We ran r2SCAN-D4//ωB97X-D3(BJ) on gaseous Cr(CO)4(OH2)⁺ (quartet, cation of: aquatetracarbonylchromium) (remark: a ground state's spin is unsure) and found that its ΔE_elec (doublet − quartet) is -0.10 eV and its E_el(S = 5/2) − E_el(S = 3/2) is 0.89 eV.
We ran PBEsol ΔSCF on r2SCAN+rVV10 geometries on an O atom (bonded to H and C; donating an H bond to O) of intact adsorbed acetic acid on hydroxylated (001) surface of monoclinic HfO2 with 7.6 bridging OH groups per nm² (adsorbate coverage of 0.95 per nm²) (remark: not checked against measurements; at best metastable, as a reacted form is lower) and found that its O 1s binding energy shift relative to O bonded to H and C in gas-phase AcOH is -1.26 eV.
When Al(CH3)2Cl* → Al(CH3)2* + Cl* on Al/Rh-terminated RhAl(110) with 5.9 Cl/nm² preadsorbed (1.01 nm² surface supercell) is calculated with rev-vdW-DF2 (remark: this method missed its lab check on clean surfaces' barriers; only an estimate, as no saddle converged), the apparent activation energy relative to the gas-phase reactant is -0.27 eV and the transition-state energy relative to that on the clean surface, both referenced to the gas phase is 1.26 eV.
When Al_Ga-H_i in gallium mononitride (net spin moment: 1 μB for charge 0, 0 μB for charge -1) is calculated with HISS + one-dimensional multiphonon theory with HSE06 coupling (remark: one charge is never the lowest (negative U); the pair isn't bound at some charges; other routes probably dominate; such values missed their lab check badly, and real capture can be far faster), the direct multiphonon hole capture cross-section at room temperature, charge state -1 is 2.7e-18 cm².